First-principles data

Calculations on rock-salt Al0.67Sc0.33N co-doped with 2.08 at.% Zn and 2.08 at.% Si (cation basis) (zero pressure, one Al30Sc16SiZnN48 SQS) with LDA (remark: the same calculation in r2SCAN+rVV10 missed its lab check) yield a total energy difference with respect to the wurtzite phase of 25.9 meV per formula unit. With r2SCAN, we obtain for AlN, layered hexagonal, buckling suppressed by constraint, cation-site dopants Ca (4.17%) and Ge (4.17%) (zero pressure, one Al44Ca2Ge2N48 SQS) (remark: not checked against measurements) a total energy difference with respect to the wurtzite phase of 252.4 meV per formula unit. With PBEsol, we obtain for zinc blende AlN with Be on 8.33% of the cation sites and Si on 8.33% of the cation sites (stress-free, one quasi-random Al40Be4Si4N48 cell) (remark: not checked against measurements) a total energy difference with respect to the wurtzite phase of 16.8 meV per formula unit.